formula & theory & remark & result \\
\hline
surface-bound Al(CH$_{3}$CH(CH$_{2}$)CH$_{3}$)3I on Al$_{3}$Ti(110) with aluminum termination & rev-vdW-DF2 & - & shortest adsorbate-to-substrate I–Al bond distance 2.74 angstrom; maximum Al–C bond distance in the adsorbate 2.04 angstrom; longest C-C bond length in the adsorbate 1.54 angstrom; adsorbate Al–I bond length 2.88 angstrom \\
Al(CH$_{2}$CHCH$_{2}$)I$_{2}$ adsorbate on the Al/Co-terminated CoAl(110) facet & rev-vdW-DF2 & an adsorbate has partly split; close to its periodic image, so may depend on the cell's size; some starts fell apart, so it may be short-lived & shortest adsorbate-to-substrate I–Al bond distance 3.02 angstrom; longest C-C bond length in the adsorbate 1.55 angstrom; adsorbate C–H bond length 1.16 angstrom; adsorbate Al–C bond length 2.02 angstrom; adsorbate Al–I bond length 3.08 angstrom \\